Calculated properties

Within r2SCAN, Cd4BeTe5 [R3m, No. 160] is found to have a lowest optical phonon frequency at Γ (imaginary shown as negative) of 21.79 1/cm.
BaF2 [P63/mmc, No. 194] was studied in PBEsol, where its lowest optical phonon frequency at Γ (imaginary shown as negative) equals -57.21 1/cm.
ScZrRuCo [P4mm] (+1.2% biaxial strain in the (100) plane) was studied in HSE06, where its lowest optical phonon frequency at Γ (imaginary shown as negative) equals 127.9 1/cm.
Within PBEsol, Cd2Zn2SeTe3 [Pmm2, No. 25] is found to have a lowest optical phonon frequency at Γ (imaginary shown as negative) of 37.86 1/cm.
HfTaAl2 [P4/mmm, No. 123] was studied in PET-OMat-S (machine-learned potential), where its lowest optical phonon frequency at Γ (imaginary shown as negative) equals 157.0 1/cm.
Within HSEsol, SrCuGe [I41md, No. 109] is found to have a lowest optical phonon frequency at Γ (imaginary shown as negative) of 88.68 1/cm.
L12 FePd3 (+4.5% equibiaxial strain in (110), other strain components zero) was studied in PBEsol, where its lowest optical phonon frequency at Γ (imaginary shown as negative) equals 93.94 1/cm.
VN [I41md, No. 109] was studied in optPBE-vdW, where its lowest optical phonon frequency at Γ (imaginary shown as negative) equals 285.1 1/cm.
Ag3NbS2TeSe [Cm, No. 8] (-1% (001) biaxial strain) was studied in r2SCAN, where its lowest optical phonon frequency at Γ (imaginary shown as negative) equals 38.27 1/cm, its relative permittivity εr (electronic contribution, averaged over directions) equals 5.524 and its long-wavelength refractive index n∞ averaged over polarisation directions equals 2.350.
RbBe3ZnPAs2 [Pmm2] was studied in PBEsol, where its lowest optical phonon frequency at Γ (imaginary shown as negative) equals -135.7 1/cm.
Within PBEsol, Na4RaP2 [R-3m, No. 166] (uniaxial [1-100] strain of -2%) is found to have a lowest optical phonon frequency at Γ (imaginary shown as negative) of 54.23 1/cm.
Y2AuCuGe2 [P3m1, No. 156] was studied in PBEsol, where its lowest optical phonon frequency at Γ (imaginary shown as negative) equals 82.36 1/cm.
Within PBEsol, Rb2AsOF5 [I4mm] is found to have a lowest optical phonon frequency at Γ (imaginary shown as negative) of 43.47 1/cm, a relative permittivity εr (electronic contribution, averaged over directions) of 2.128, a long-wavelength refractive index n∞ averaged over polarisation directions of 1.459 and a birefringence n∥ − n⊥ relative to the optic axis of 0.014.
Within r2SCAN, CaPd2Sn [R-3m, No. 166] (uniaxial [1-100] strain of +3%) is found to have a lowest optical phonon frequency at Γ (imaginary shown as negative) of 72.55 1/cm.
InBPSb [Pmm2, No. 25] was studied in PET-OMat-S (machine-learned potential), where its lowest optical phonon frequency at Γ (imaginary shown as negative) equals 17.26 1/cm.
Ga3AlPAs3 [P3m1, No. 156] was studied in HSE06, where its lowest optical phonon frequency at Γ (imaginary shown as negative) equals 53.25 1/cm.